crystal, symmetry, system, functional, remark, result
4H-SiC, P63mc, F on C's site, the study of a defect in HSE06 (with r2SCAN's lattice and size correction), -, donor level below the CBM (HSE06) 0.29 eV; deepest defect level from the nearest band edge (HSE06) 1.23 eV
monoclinic Ir₃Si₅, "P2₁/c, #14", interstitial Fe (Feᵢ), the study of a defect in HSE06 (with r2SCAN's lattice and size correction), -, donor level below the CBM (HSE06) 1.41 eV; deepest defect level from the nearest band edge (HSE06) 0.11 eV
orthorhombic Cs₂SiAs₂, "Ibam, #72", As monovacancy (V_As), the study of a defect in HSE06 (with r2SCAN's lattice and size correction), -, donor level below the CBM (HSE06) 1.04 eV; acceptor transition level of the defect above the valence band maximum (HSE06) 0.96 eV; deepest defect level from the nearest band edge (HSE06) 0.85 eV
orthorhombic Sm₃NS₃, "Pnma, #62", interstitial Zn (Znᵢ), the study of a defect in HSE06 (with r2SCAN's lattice and size correction), 4f levels left out, donor level below the CBM (HSE06) 0.18 eV; deepest defect level from the nearest band edge (HSE06) 0.18 eV
triclinic ReTe₂ (rhenium ditelluride), "P1̄, #2", interstitial Mo (Moᵢ), the study of a defect in HSE06 (with r2SCAN+rVV10's lattice and size correction), -, donor level below the CBM (HSE06) 0.46 eV; acceptor transition level of the defect above the valence band maximum (HSE06) 0.48 eV; deepest defect level from the nearest band edge (HSE06) 0.40 eV
orthorhombic Cd₃Zn₂TeSe₄, "Imm2, #44", Cl incorporated on the Te sublattice (Cl_Te), a hydrogen-like model (on r2SCAN+rVV10's band mass), a hydrogen-like estimate, donor level below the CBM (HSE06) 0.01 eV; deepest defect level from the nearest band edge (HSE06) 0.01 eV
monoclinic Y₅ScN₆, "C2/m, #12", Mo incorporated on the Y sublattice (Mo_Y), a hydrogen-like model (on r2SCAN's band mass), a hydrogen-like estimate, donor level below the CBM (HSE06) 0.00 eV; deepest defect level from the nearest band edge (HSE06) 0.01 eV
tetragonal MgIn₂SnAs₄, "I4̄2m, #121", interstitial Zn (Znᵢ), a hydrogen-like model (on r2SCAN+rVV10's band mass), a hydrogen-like estimate, donor level below the CBM (HSE06) 0.01 eV; deepest defect level from the nearest band edge (HSE06) 0.02 eV
zircon-type scandium vanadate, "I4₁/amd, #141", Zn incorporated on the Sc sublattice (Zn_Sc), the study of a defect in HSE06 (with r2SCAN's lattice and size correction), -, donor level below the CBM (HSE06) 3.16 eV; acceptor transition level of the defect above the valence band maximum (HSE06) 1.08 eV; deepest defect level from the nearest band edge (HSE06) 1.08 eV
orthorhombic La₂WO₆, "Pmn2₁, #31", Hf incorporated on the La sublattice (Hf_La), the study of a defect in HSE06 (with r2SCAN's lattice and size correction), -, donor level below the CBM (HSE06) 0.77 eV; deepest defect level from the nearest band edge (HSE06) 0.95 eV
tetragonal BeZnSi₂As₄, "I4̄, #82", As-on-Si antisite defect (As_Si), the study of a defect in HSE06 (with r2SCAN's lattice and size correction), -, donor level below the CBM (HSE06) 0.70 eV; acceptor transition level of the defect above the valence band maximum (HSE06) 1.47 eV; deepest defect level from the nearest band edge (HSE06) 0.70 eV
CdI2-type silicon disulfide, "P3̄m1, #164", N incorporated on the S sublattice (N_S), the study of a defect in HSE06 (with r2SCAN+rVV10's lattice and size correction), -, donor level below the CBM (HSE06) 1.37 eV; acceptor transition level of the defect above the valence band maximum (HSE06) 0.85 eV; deepest defect level from the nearest band edge (HSE06) 0.85 eV
cotunnite hafnium oxide, "Pnma, #62", Ti incorporated on the Hf sublattice (Ti_Hf), the study of a defect in HSE06 (with r2SCAN's lattice and size correction), -, donor level below the CBM (HSE06) 4.01 eV; acceptor transition level of the defect above the valence band maximum (HSE06) 3.24 eV; deepest defect level from the nearest band edge (HSE06) 1.76 eV
ZnCd2Te2Se, "Cmc21, no. 36", boron dopant on a zinc site, a hydrogen-like model (on r2SCAN's band mass), a hydrogen-like estimate, donor level below the CBM (HSE06) 0.01 eV; deepest defect level from the nearest band edge (HSE06) 0.01 eV
trigonal Bi₄As₂Se₃, "P3̄m1, #164", Sn incorporated on the Bi sublattice (Sn_Bi), the study of a defect in HSE06 (with r2SCAN+rVV10's lattice and size correction), -, donor level below the CBM (HSE06) 0.16 eV; acceptor transition level of the defect above the valence band maximum (HSE06) 0.48 eV; deepest defect level from the nearest band edge (HSE06) 0.16 eV
rhombohedral PtSi₆₄, "R3̄m, #166", interstitial Mg (Mgᵢ), the study of a defect in HSE06 (with r2SCAN's lattice and size correction), -, donor level below the CBM (HSE06) 0.43 eV; deepest defect level from the nearest band edge (HSE06) 0.41 eV
hexagonal InAlO₃, "P6₃/mmc, #194", interstitial Cu (Cuᵢ), a hydrogen-like model (on r2SCAN's band mass), a hydrogen-like estimate, donor level below the CBM (HSE06) 0.04 eV
cubic lanthanum oxide, "Ia3̄, #206", Ti incorporated on the La sublattice (Ti_La), the study of a defect in HSE06 (with r2SCAN's lattice and size correction), -, donor level below the CBM (HSE06) 0.85 eV; acceptor transition level of the defect above the valence band maximum (HSE06) 4.25 eV; deepest defect level from the nearest band edge (HSE06) 0.85 eV
M-yttrium niobate, -, vanadium incorporated on the Nb sublattice, the study of a defect in HSE06 (with r2SCAN's lattice and size correction), -, donor level below the CBM (HSE06) 4.46 eV; acceptor transition level of the defect above the valence band maximum (HSE06) 3.27 eV; deepest defect level from the nearest band edge (HSE06) 2.05 eV
monazite-type neodymium arsenate, -, Se incorporated on the As sublattice (Se_As), the study of a defect in HSE06 (with r2SCAN's lattice and size correction), 4f levels left out, donor level below the CBM (HSE06) 2.75 eV; acceptor transition level of the defect above the valence band maximum (HSE06) 3.55 eV; deepest defect level from the nearest band edge (HSE06) 2.75 eV
beta-cadmium diphosphide, "P4₃2₁2, #96", interstitial Ni (Niᵢ), the study of a defect in HSE06 (with r2SCAN's lattice and size correction), -, donor level below the CBM (HSE06) 1.44 eV; deepest defect level from the nearest band edge (HSE06) 0.70 eV
Cu2Ga2Te3S, C2, interstitial Zn, the study of a defect in HSE06 (with r2SCAN+rVV10's lattice and size correction), -, donor level below the CBM (HSE06) 0.84 eV; deepest defect level from the nearest band edge (HSE06) 0.72 eV
rhombohedral CdAlSbSe, "R3m, #160", Os incorporated on the Cd sublattice (Os_Cd), the study of a defect in HSE06 (with r2SCAN's lattice and size correction), -, donor level below the CBM (HSE06) 0.72 eV; acceptor transition level of the defect above the valence band maximum (HSE06) 1.05 eV; deepest defect level from the nearest band edge (HSE06) 0.56 eV
Ag2Zn3F8, C2/m, Ca on Ag's site, a hydrogen-like model (on r2SCAN's band mass), a hydrogen-like estimate, donor level below the CBM (HSE06) 0.12 eV; deepest defect level from the nearest band edge (HSE06) 0.12 eV
orthorhombic Zn₂SnGeN₄, "Pmn2₁, #31", Ta incorporated on the Ge sublattice (Ta_Ge), a hydrogen-like model (on r2SCAN's band mass), a hydrogen-like estimate, donor level below the CBM (HSE06) 0.02 eV; deepest defect level from the nearest band edge (HSE06) 0.02 eV
X2-Lu2SiO5, C2/c, As on Si's site, the study of a defect in HSE06 (with r2SCAN's lattice and size correction), -, donor level below the CBM (HSE06) 2.17 eV; acceptor transition level of the defect above the valence band maximum (HSE06) 4.06 eV; deepest defect level from the nearest band edge (HSE06) 2.17 eV
tetragonal Ga₂BiP, "I4̄2d, #122", Ge incorporated on the Ga sublattice (Ge_Ga), a hydrogen-like model (on r2SCAN+rVV10's band mass), a hydrogen-like estimate, donor level below the CBM (HSE06) 0.00 eV; deepest defect level from the nearest band edge (HSE06) 0.00 eV
monoclinic ordered Bi₂Se₀.₅S₂.₅, "C2/m, #12", interstitial Cu (Cuᵢ), a hydrogen-like model (on r2SCAN+rVV10's band mass), a hydrogen-like estimate, donor level below the CBM (HSE06) 0.00 eV
ScGa7N8, Cm, Tc on Ga's site, the study of a defect in HSE06 (with r2SCAN's lattice and size correction), -, donor level below the CBM (HSE06) 0.82 eV; deepest defect level from the nearest band edge (HSE06) 1.59 eV
Ge4SeS3, P-1, In on Ge's site, the study of a defect in HSE06 (with r2SCAN+rVV10's lattice and size correction), -, donor level below the CBM (HSE06) 1.15 eV; acceptor transition level of the defect above the valence band maximum (HSE06) 0.64 eV; deepest defect level from the nearest band edge (HSE06) 0.64 eV
orthorhombic V₂O₅ (vanadium pentoxide), "Pnma, #62", S incorporated on the vanadium sublattice (S_V), the study of a defect in HSE06 (in r2SCAN+rVV10's lattice), -, donor level below the CBM (HSE06) 1.21 eV; deepest defect level from the nearest band edge (HSE06) 1.21 eV
monoclinic Mg₂CdSe₃, "Cc, #9", Ge incorporated on the Cd sublattice (Ge_Cd), the study of a defect in HSE06 (with r2SCAN+rVV10's lattice and size correction), -, donor level below the CBM (HSE06) 1.42 eV; deepest defect level from the nearest band edge (HSE06) 1.42 eV